Relaxed structures from a DFT study of these cases:
- a regular As-As bond with added 2 F near the interface of Al2O3 on As-terminated In0.5Ga0.5As(001)
- a regular As-As bond near the interface of Al2O3 on As-terminated In0.5Ga0.5As(001)

They can include metastable forms and reference structures, such as a clean host or a free molecule. Learned potentials proposed many of the starting structures, and made any amorphous part.

A periodic cell (Al58As56F2Ga24H4In24O81, charge -2), relaxed in r2SCAN:
249
Lattice="11.849 0 0 0 11.7451 0 -0.5169 -0.4714 31.2563" pbc="T T T"
As 0.907 0.745 0.221
As 7.967 2.137 0.154
As 4.171 4.744 0.181
As 8.118 7.791 0.249
As 10.648 4.853 0.337
As 0.671 6.521 0.33
H 5.268 5.78 0.372
As 9.629 9.736 0.611
As 3.46 9.38 0.654
In 11.802 2.797 1.53
In 5.749 2.973 1.618
In 5.793 8.756 1.553
Ga 2.642 11.503 1.601
Ga 8.54 0.054 1.679
Ga 2.599 5.768 1.806
Ga 9.037 5.954 1.825
In 11.746 8.593 1.797
As 4.127 1.346 2.97
As 10.088 1.421 3.074
As 7.401 4.443 3.076
As 4.18 7.204 3.143
As 1.435 4.163 3.243
As 7.277 10.224 3.168
As 1.384 10.144 3.275
As 10.164 7.326 3.463
Ga 8.701 2.863 4.545
In 5.673 -0.041 4.602
Ga 2.865 2.769 4.625
Ga 2.82 8.665 4.639
In 11.589 11.647 4.633
In 5.725 5.744 4.653
In 11.736 5.678 4.735
Ga 8.675 8.787 4.723
As 7.338 1.395 6.05
As 1.44 1.328 6.074
As 4.186 4.23 6.132
As 10.045 4.257 6.117
As 1.472 7.212 6.134
As 7.303 7.261 6.115
As 4.146 10.182 6.095
As 10.051 10.21 6.175
Ga 8.684 -0.057 7.578
In 5.784 2.804 7.623
In 11.699 2.806 7.565
Ga 2.814 5.731 7.574
Ga 8.693 5.78 7.558
In 5.737 8.738 7.609
In 11.687 8.685 7.589
Ga 2.783 11.619 7.577
As 10.082 1.362 9.033
As 1.43 4.298 9.035
As 4.154 7.21 9.031
As 10.063 7.22 9.042
As 4.163 1.325 9.059
As 7.354 4.327 9.058
As 1.438 10.159 9.053
As 7.351 10.211 9.057
In -0.165 -0.108 10.511
Ga 2.807 2.832 10.496
Ga 8.748 2.856 10.494
In 11.644 5.73 10.526
In 5.735 5.78 10.548
Ga 2.788 8.649 10.515
Ga 8.713 8.721 10.521
In 5.777 -0.097 10.585
As 1.404 1.419 11.944
As 7.396 1.442 11.986
As 10.095 4.237 12.027
As 4.161 4.273 12.001
As 1.385 7.199 11.973
As 7.342 7.246 11.989
As 4.206 10.076 11.955
As 10.117 10.162 11.978
Ga 2.816 -0.12 13.257
Ga 8.812 -0.016 13.411
Ga 2.705 5.689 13.444
Ga 8.689 5.734 13.427
In 5.844 2.913 13.537
In -0.192 8.653 13.504
In -0.137 2.821 13.588
In 5.784 8.674 13.579
As 4.15 1.325 14.709
As 1.442 10.278 14.744
As 7.494 10.28 14.822
As 4.049 7.125 14.88
As 9.991 7.153 14.906
As 10.157 1.32 15.075
As 1.409 4.304 15.097
As 7.377 4.427 15.088
In 5.721 -0.101 16.2
Ga 2.855 8.874 16.183
Ga 2.815 2.596 16.369
Ga 8.778 8.779 16.381
Ga 8.786 2.878 16.486
In 11.494 5.732 16.547
In -0.048 -0.223 16.572
In 5.579 5.803 16.595
As 0.785 7.971 17.446
As 6.544 8.093 17.547
As 4.687 9.753 17.618
As 2.164 0.626 17.718
As 4.581 3.583 17.712
H 8.422 0.288 17.751
As 7.335 1.351 17.766
As 10.697 9.502 17.913
As 10.108 4.252 18.21
F 8.867 6.74 18.252
H 1.179 7.759 18.895
Al 3.054 3.898 19.464
Al 8.611 5.853 19.718
O 1.427 4.576 19.776
O 6.81 5.922 19.793
O 9.521 11.37 19.819
O 0.008 1.821 19.936
Al -0.107 3.606 19.851
Al 6.822 7.886 19.998
Al 1.604 0.963 20.052
Al 7.453 1.756 20.223
O 6.702 9.693 20.224
O 4.482 0.288 20.283
F 3.695 9.189 20.254
Al 10.335 1.004 20.394
O 9.144 2.345 20.448
Al 5.007 10.409 20.412
O 3.812 5.102 20.612
O 8.57 7.557 20.611
Al 8.107 10.713 20.621
O 2.781 2.427 20.654
O 6.06 2.789 20.725
Al 4.526 1.859 20.839
Al 5.456 5.744 20.887
Al 2.082 5.741 21.083
O 1.135 -0.224 21.233
O 7.271 0.347 21.193
O 5.409 7.485 21.188
O 8.839 4.96 21.406
O 2.51 7.37 21.521
O 11.226 3.694 21.614
O 0.289 6.28 21.648
Al 9.688 8.284 21.804
Al 9.358 3.326 21.947
Al 3.975 8.367 21.936
O 11.438 8.824 21.877
O 8.992 9.907 21.99
O 10.473 0.835 22.212
O 4.693 10.046 22.167
Al 0.616 10.318 22.322
O 6.301 5.115 22.376
Al 0.967 7.754 22.43
O 4.422 2.601 22.539
Al 6.188 3.316 22.492
O 1.957 4.686 22.543
O 7.827 2.59 22.66
Al 0.164 4.895 22.68
Al 8.007 5.792 22.73
Al 2.725 3.143 22.76
O 1.883 9.339 23.003
Al 9.763 11.109 22.995
O 9.145 7.14 23.088
Al 11.418 1.93 23.271
O 1.281 2.315 23.298
Al 4.851 11.002 23.611
O 10.105 3.047 23.664
O 3.991 7.725 23.724
O 11.339 10.74 23.73
O 5.941 0.783 23.815
Al 7.564 1.405 23.958
O 8.539 -0.08 24.087
O 3.58 0.525 24.154
O 1.088 7.34 24.176
O 6.07 3.273 24.328
O 8.335 4.85 24.255
O -0.397 5.142 24.367
O 6.139 9.999 24.417
Al 4.667 1.974 24.451
O 6.939 6.8 24.548
O 3.176 3.261 24.627
Al 2.53 8.582 24.551
Al 5.211 7.18 24.846
Al 8.671 7.462 24.791
Al 9.915 4.347 24.911
O 8.95 9.14 24.902
O 3.737 9.965 24.885
O -0.096 1.4 24.966
Al 6.626 4.876 24.991
Al 7.751 10.322 25.009
Al 1.509 2.332 25.21
Al -0.184 -0.303 25.319
O 4.921 5.48 25.286
Al 0.694 6.141 25.418
Al 3.003 -0.31 25.666
O 7.958 1.728 25.723
Al 3.476 4.59 25.807
O 1.302 10.721 25.883
O 2.351 5.883 25.996
O 9.622 6.672 26.015
Al 5.296 9.871 26.012
O 2.438 1.264 26.308
O 4.955 1.997 26.265
O 0.98 3.601 26.27
O 2.173 8.412 26.321
O 9.858 3.482 26.444
O 5.235 8.12 26.361
O 10.326 0.036 26.47
Al 9.569 1.691 26.546
Al 6.596 2.465 26.6
O 6.838 4.236 26.644
O 7.05 10.294 26.641
O 4.378 11.117 26.914
O 0.227 6.673 27.129
Al 10.398 7.601 27.306
O 11.126 9.236 27.269
Al 1.11 9.542 27.326
Al 3.531 2.008 27.516
O 3.482 3.825 27.451
Al 2.17 6.99 27.5
Al 1.125 3.611 27.999
Al 10.64 10.834 27.964
Al 5.191 7.643 28.077
O 8.502 8.432 28.232
Al 7.717 10.004 28.24
O 9.415 1.927 28.337
O 6.931 2.054 28.28
Al 9.695 3.722 28.28
Al 6.759 4.895 28.265
O 3.841 6.529 28.261
O 6.596 6.632 28.444
O 0.485 11.104 28.372
O 11.36 4.136 28.64
O 1.867 2.101 28.652
O 1.736 5.25 28.698
O 1.795 8.463 28.67
O 9.064 11.105 28.703
Al 4.775 11.23 28.663
O 8.445 4.911 28.751
O 4.716 9.172 28.839
O 4.49 1.344 28.897
Al 3.626 4.873 28.949
O 10.269 6.778 28.896
O 6.578 11.17 29.033
Al 8.012 0.83 29.109
O 5.446 4.118 29.146
Al -0.043 5.834 29.061
Al 8.421 6.858 29.113
O 3 11.061 29.237
Al 1.559 0.445 29.355
Al 5.741 2.38 29.584
Al 3.062 9.301 29.606
H 9.519 9.454 30.43

A periodic cell (Al58As56F2Ga24H4In24O81, charge +1, net moment 1 μB), relaxed in r2SCAN:
249
Lattice="11.849 0 0 0 11.7451 0 -0.5169 -0.4714 31.2563" pbc="T T T"
As 0.937 0.73 0.236
As 7.97 2.092 0.226
As 4.169 4.724 0.215
As 8.131 7.741 0.269
As 10.671 4.85 0.412
H 5.276 5.75 0.402
As 0.695 6.512 0.503
As 9.618 9.702 0.643
As 3.493 9.364 0.654
In -0.025 2.764 1.56
In 5.819 8.73 1.557
Ga 2.671 11.479 1.61
Ga 8.546 0.015 1.736
In 5.752 2.949 1.676
Ga 2.648 5.728 1.906
Ga 9.028 5.946 1.871
In 11.714 8.619 1.886
As 4.131 1.316 3.009
As 10.104 1.395 3.109
As 7.412 4.421 3.118
As 4.212 7.202 3.188
As 7.276 10.184 3.21
As 1.444 4.118 3.294
As 1.415 10.14 3.307
As 10.162 7.295 3.522
In 5.678 -0.069 4.632
Ga 8.713 2.836 4.574
Ga 2.875 2.729 4.668
In 5.741 5.725 4.69
Ga 2.829 8.647 4.671
In 11.606 11.625 4.663
In 11.746 5.643 4.768
Ga 8.671 8.76 4.76
As 1.447 1.298 6.122
As 7.344 1.369 6.079
As 4.145 10.166 6.139
As 4.195 4.207 6.16
As 10.052 4.229 6.16
As 1.482 7.184 6.161
As 7.32 7.228 6.166
As 10.05 10.19 6.198
Ga 8.688 -0.076 7.595
In 5.793 2.784 7.638
In 11.702 2.772 7.59
Ga 2.825 5.703 7.587
Ga 8.707 5.748 7.599
In 11.669 8.644 7.579
In 5.742 8.714 7.617
Ga 2.78 11.595 7.619
As 4.175 7.177 9.046
As 4.171 1.321 9.096
As 10.075 1.34 9.07
As 1.435 4.271 9.056
As 7.365 4.288 9.103
As 10.078 7.191 9.094
As 1.393 10.12 9.061
As 7.351 10.186 9.079
In 11.646 -0.156 10.528
Ga 2.81 2.829 10.513
Ga 8.755 2.825 10.534
Ga 2.759 8.607 10.452
Ga 8.705 8.701 10.524
In 5.791 -0.107 10.586
In 11.651 5.671 10.552
In 5.761 5.761 10.563
As 1.379 1.394 11.925
As 4.121 10.08 11.871
As 7.427 1.389 12.048
As 4.186 4.272 12.043
As 1.439 7.13 11.974
As 7.378 7.222 12.038
As 10.073 10.123 12.037
As 10.087 4.213 12.096
Ga 2.776 -0.129 13.221
In -0.164 8.584 13.411
In 5.661 8.642 13.398
Ga 8.839 -0.048 13.515
In 5.878 2.902 13.528
Ga 2.755 5.677 13.501
Ga 8.718 5.732 13.506
In -0.151 2.735 13.587
As 4.147 1.309 14.652
As 1.387 10.227 14.655
As 7.06 10.451 14.712
As 10.228 7.028 14.935
As 4.071 7.229 14.96
As 1.462 4.17 15.089
As 7.405 4.402 15.133
As 10.175 1.272 15.194
Ga 2.786 8.961 16.17
Ga 2.881 2.527 16.284
In 5.477 -0.024 16.426
In 5.44 5.628 16.484
In -0.11 11.275 16.53
Ga 8.796 2.879 16.575
In -0.179 5.57 16.562
As 7.184 9.005 16.571
Ga 9.415 8.284 16.866
As 1.066 7.738 17.495
H 8.364 0.217 17.727
As 2.055 0.556 17.741
As 4.58 3.496 17.749
As 7.329 1.321 17.804
As 3.709 10.447 17.892
F 8.413 6.778 18.008
As 10.06 4.343 18.238
As 11.161 9.288 18.226
F 5.149 7.663 18.373
H 1.719 7.502 18.842
Al 3.019 3.957 19.436
O 1.394 4.618 19.747
Al 8.623 6.03 19.692
Al 6.168 7.933 19.697
O 9.616 11.362 19.701
Al -0.139 3.628 19.845
O 0.037 1.829 19.938
O 6.798 6.249 19.91
O 6.785 9.564 20.001
Al 1.639 0.988 20.106
O 4.565 0.353 20.331
Al 7.468 1.663 20.266
O 9.3 7.504 20.29
Al 8.336 10.483 20.448
Al 10.401 0.931 20.47
O 9.157 2.228 20.503
O 2.774 2.435 20.475
O 3.795 5.155 20.565
O 6.085 2.733 20.714
Al 5.649 10.847 20.739
Al 4.479 1.954 20.803
O 7.194 0.04 20.984
Al 2.067 5.817 21.03
Al 5.391 5.85 20.969
O 5.141 7.604 21.145
O 1.302 -0.168 21.332
O 8.685 4.976 21.414
O 2.524 7.483 21.413
O 11.152 3.803 21.548
O 0.316 6.363 21.642
Al 9.976 8.188 21.681
Al 9.318 3.367 21.904
O -0.232 8.922 21.924
O 9.129 9.788 21.868
Al 3.884 8.442 22.127
O 4.719 10.083 22.078
O 10.57 0.64 22.245
Al 6.169 3.34 22.446
O 6.221 5.143 22.382
Al 1.054 7.797 22.439
Al 0.754 10.381 22.42
O 4.355 2.693 22.489
O 1.951 4.758 22.505
O 7.79 2.547 22.582
Al 0.139 4.939 22.624
Al 7.969 5.877 22.806
Al 2.714 3.262 22.91
O 9.298 7.129 22.989
O 2.093 9.342 22.999
Al 9.774 10.781 23.189
Al 11.404 1.811 23.313
O 1.244 2.408 23.343
O 10.09 2.976 23.601
Al 4.815 11.006 23.634
O 5.913 0.783 23.707
O 4.053 7.705 23.778
O -0.386 10.689 23.838
O 8.523 -0.003 23.983
Al 7.528 1.46 23.963
O 3.568 0.532 24.165
O 7.078 7.004 24.234
O 1.187 7.346 24.158
O 6.105 3.195 24.282
O 8.33 4.832 24.295
O 11.443 5.137 24.319
O 6.161 10.047 24.399
Al 4.669 1.96 24.459
O 9.073 9.4 24.518
Al 8.799 7.672 24.616
Al 2.595 8.552 24.642
O 3.23 3.314 24.669
Al 5.388 7.19 24.796
Al 9.945 4.255 24.852
O 3.786 9.972 24.889
O -0.073 1.379 25.017
Al 7.765 10.441 24.974
Al 6.693 4.687 25.057
Al 1.483 2.359 25.26
O 5.102 5.491 25.285
Al 0.786 6.075 25.349
Al -0.129 -0.319 25.417
Al 3.041 -0.299 25.711
O 7.919 1.662 25.76
Al 3.608 4.636 25.851
O 1.373 10.724 25.948
O 2.451 5.893 25.955
O 9.563 6.951 25.972
Al 5.359 9.86 26.022
O 2.458 1.296 26.313
O 4.962 1.99 26.268
O 0.963 3.666 26.271
O 5.356 8.099 26.327
O 9.866 3.439 26.412
O 2.259 8.429 26.385
O 10.312 -0.001 26.487
Al 9.55 1.645 26.571
O 7.154 10.257 26.612
Al 6.592 2.352 26.727
O 6.858 4.117 26.706
O 0.285 6.699 26.936
O 4.45 11.127 26.9
Al 10.57 7.546 27.261
O 11.157 9.238 27.285
Al 1.147 9.545 27.382
O 3.51 3.853 27.475
Al 2.137 6.96 27.518
Al 3.515 2.035 27.557
Al 1.114 3.653 28.007
Al 10.635 10.81 28.01
Al 5.22 7.614 28.057
O 9.4 1.92 28.341
Al 9.704 3.699 28.265
Al 6.778 4.846 28.316
O 3.85 6.516 28.252
Al 7.714 10.01 28.282
O 6.923 2.02 28.393
O 6.608 6.58 28.429
O 8.433 8.456 28.38
O 0.478 11.125 28.384
O 1.867 2.128 28.644
O 11.354 4.099 28.688
O 8.48 4.897 28.748
O 1.689 5.296 28.717
O 1.77 8.431 28.708
O 9.068 11.108 28.748
Al 4.77 11.219 28.667
O 4.716 9.152 28.793
O 4.475 1.337 28.915
O 10.34 6.752 28.857
Al 3.645 4.886 28.995
O 6.565 11.168 29.026
Al 8.45 6.848 29.106
Al 8.021 0.809 29.193
O 5.451 4.094 29.195
O 2.987 11.033 29.189
Al 1.564 0.454 29.364
Al -0.09 5.728 29.358
Al 3.073 9.269 29.601
Al 5.708 2.356 29.681
H 9.532 9.422 30.471

A periodic cell (Al58As56F2Ga24H4In24O81), relaxed in r2SCAN:
249
Lattice="11.849 0 0 0 11.7451 0 -0.5169 -0.4714 31.2563" pbc="T T T"
As 0.907 0.741 0.225
As 7.954 2.089 0.231
As 4.154 4.736 0.223
As 8.107 7.748 0.261
As 10.657 4.874 0.408
H 5.261 5.764 0.404
As 0.685 6.532 0.502
As 9.592 9.709 0.636
As 3.456 9.375 0.662
In 11.8 2.78 1.547
In 5.788 8.74 1.549
Ga 2.641 11.498 1.603
Ga 8.522 0.024 1.732
In 5.73 2.963 1.673
Ga 2.627 5.746 1.905
Ga 9.003 5.965 1.862
In 11.691 8.639 1.877
As 4.101 1.338 2.992
As 10.078 1.414 3.092
As 7.388 4.441 3.101
As 4.184 7.222 3.18
As 7.241 10.203 3.192
As 1.415 4.137 3.279
As 1.384 10.165 3.297
As 10.135 7.317 3.507
In 5.644 -0.047 4.617
Ga 8.686 2.858 4.558
Ga 2.845 2.755 4.654
In 5.717 5.747 4.674
Ga 2.799 8.675 4.658
Ga 8.637 8.783 4.738
In 11.577 11.654 4.652
In 11.716 5.664 4.754
As 1.411 1.333 6.099
As 7.306 1.399 6.051
As 4.16 4.241 6.132
As 10.015 4.258 6.137
As 1.443 7.219 6.135
As 7.284 7.26 6.14
As 4.106 10.2 6.118
As 10.006 10.223 6.166
In 11.619 8.68 7.549
Ga 2.74 -0.109 7.6
Ga 8.648 -0.045 7.57
In 5.754 2.818 7.61
In 11.667 2.808 7.573
Ga 2.792 5.745 7.559
Ga 8.663 5.777 7.577
In 5.711 8.755 7.593
As 10.031 1.375 9.034
As 1.399 4.321 9.015
As 4.138 7.224 9.007
As 1.329 10.173 9.015
As 4.124 1.373 9.063
As 7.319 4.319 9.073
As 10.022 7.235 9.053
As 7.307 10.232 9.051
Ga 2.707 8.668 10.392
In 11.599 -0.104 10.512
Ga 2.771 2.891 10.486
Ga 8.709 2.851 10.51
In 11.605 5.723 10.502
In 5.714 5.799 10.533
Ga 8.649 8.737 10.5
In 5.754 -0.04 10.557
As 4.039 10.176 11.788
As 1.323 1.473 11.886
As 1.404 7.183 11.893
As 7.371 1.44 12.036
As 4.134 4.33 12.016
As 10.052 4.256 12.029
As 7.317 7.264 11.999
As 10.011 10.174 11.999
Ga 2.741 -0.021 13.187
In -0.166 8.661 13.323
In 5.534 8.692 13.292
Ga 8.678 5.757 13.444
Ga 8.727 -0.054 13.513
In 5.838 2.984 13.526
Ga 2.679 5.735 13.469
In -0.211 2.799 13.568
As 4.099 1.415 14.638
As 1.325 10.341 14.59
As 6.937 10.408 14.654
As 10.243 7.062 14.806
As 3.965 7.303 14.869
As 10.092 1.337 15.149
As 1.397 4.238 15.069
As 7.369 4.488 15.098
Ga 2.747 9.069 16.071
In 5.463 0.02 16.346
Ga 2.966 2.733 16.301
Ga 8.731 2.964 16.537
In -0.203 5.695 16.548
In 5.767 6.26 16.459
Ga 9.386 8.531 16.517
In -0.11 11.435 16.479
As 7.072 8.93 16.578
As 1.001 7.885 17.426
As 4.632 3.871 17.649
H 8.332 0.28 17.67
As 2.071 0.674 17.696
As 7.289 1.379 17.765
As 3.684 10.521 17.82
As 11.035 9.403 18.067
As 9.998 4.468 18.227
F 5.16 7.572 18.506
F 7.854 7.484 18.566
H 1.592 7.678 18.804
Al 3.073 3.979 19.411
Al 6.447 7.788 19.622
O 9.61 11.392 19.7
Al -0.145 3.693 19.845
O 1.426 4.624 19.771
O 0.02 1.882 19.911
Al 8.648 5.887 19.914
O 6.845 5.985 20.019
Al 1.622 1.019 20.069
O 6.829 9.517 20.054
Al 7.466 1.642 20.226
O 4.591 0.301 20.359
O 2.81 2.428 20.447
O 9.519 7.29 20.366
Al 8.35 10.472 20.436
Al 10.402 0.959 20.457
O 9.141 2.242 20.509
O 6.094 2.697 20.746
O 3.819 5.108 20.651
Al 5.686 10.785 20.737
Al 4.488 1.907 20.818
O 7.211 0.03 20.974
Al 5.428 5.778 21.03
Al 2.119 5.795 21.076
O 5.323 7.534 21.173
O 1.265 -0.143 21.3
O 2.613 7.472 21.447
O 8.708 4.914 21.545
O 11.159 3.814 21.562
O 0.387 6.371 21.664
Al 10.031 8.143 21.716
O 9.166 9.75 21.845
O -0.196 8.914 21.917
Al 9.335 3.305 21.962
Al 4.054 8.343 22.1
O 4.751 10.029 22.086
O 10.558 0.66 22.237
Al 1.119 7.82 22.442
Al 0.761 10.392 22.406
O 4.363 2.636 22.518
Al 6.186 3.286 22.477
O 6.226 5.086 22.496
O 7.809 2.51 22.639
O 1.959 4.731 22.551
Al 0.15 4.95 22.635
Al 2.727 3.232 22.918
Al 7.966 5.846 22.893
O 9.301 7.108 23.034
O 2.061 9.37 23.049
Al 9.773 10.773 23.166
Al 11.427 1.782 23.326
O 1.268 2.359 23.352
O 10.125 2.955 23.635
Al 4.819 10.959 23.636
O 5.914 0.73 23.737
O 4.089 7.686 23.79
O 11.454 10.702 23.821
O 8.524 -0.033 23.986
Al 7.521 1.42 23.995
O 3.565 0.49 24.174
O 1.223 7.326 24.157
O 6.112 3.127 24.325
O -0.399 5.134 24.336
O 7.093 6.984 24.28
O 8.337 4.798 24.365
O 6.172 10.001 24.41
Al 4.666 1.913 24.472
O 9.089 9.382 24.531
Al 8.808 7.66 24.649
Al 2.61 8.548 24.631
O 3.236 3.278 24.688
Al 5.403 7.159 24.827
Al 9.965 4.233 24.88
O 3.805 9.944 24.908
O -0.06 1.356 25.034
Al 7.773 10.412 24.978
Al 6.685 4.636 25.074
Al 1.498 2.327 25.269
O 5.106 5.458 25.31
Al 0.803 6.072 25.346
Al -0.129 -0.343 25.413
Al 3.045 -0.332 25.722
O 7.926 1.618 25.788
Al 3.609 4.603 25.863
O 2.457 5.863 25.971
O 9.564 6.933 26.003
Al 5.368 9.833 26.032
O 1.371 10.696 25.95
O 2.462 1.259 26.331
O 4.957 1.944 26.289
O 0.971 3.629 26.282
O 9.877 3.409 26.436
O 5.363 8.076 26.354
O 2.271 8.408 26.384
O 10.319 -0.024 26.497
Al 9.556 1.619 26.591
O 7.162 10.241 26.62
Al 6.588 2.315 26.737
O 6.848 4.078 26.728
O 0.296 6.684 26.939
O 4.454 11.092 26.919
Al 10.584 7.523 27.274
O 11.161 9.216 27.294
Al 1.152 9.52 27.379
O 3.516 3.825 27.489
Al 2.145 6.941 27.519
Al 3.518 2.006 27.569
Al 1.115 3.628 28.015
Al 10.64 10.788 28.016
Al 5.221 7.592 28.079
Al 9.706 3.675 28.282
Al 6.776 4.817 28.33
O 3.85 6.494 28.267
Al 7.716 9.991 28.289
O 9.403 1.896 28.363
O 6.922 1.99 28.404
O 6.607 6.551 28.442
O 8.426 8.435 28.392
O 0.482 11.101 28.39
O 1.871 2.107 28.656
O 11.357 4.074 28.702
O 1.689 5.271 28.725
O 1.771 8.409 28.708
Al 4.771 11.192 28.683
O 8.48 4.874 28.756
O 4.713 9.126 28.822
O 9.072 11.088 28.755
O 4.474 1.311 28.933
O 10.343 6.73 28.864
Al 3.641 4.864 29.004
O 6.567 11.141 29.041
Al 8.448 6.825 29.107
Al 8.024 0.788 29.206
O 5.45 4.069 29.215
O 2.985 11.014 29.198
Al 1.561 0.435 29.367
Al -0.088 5.706 29.367
Al 3.063 9.251 29.609
Al 5.709 2.331 29.69
H 9.505 9.427 30.465
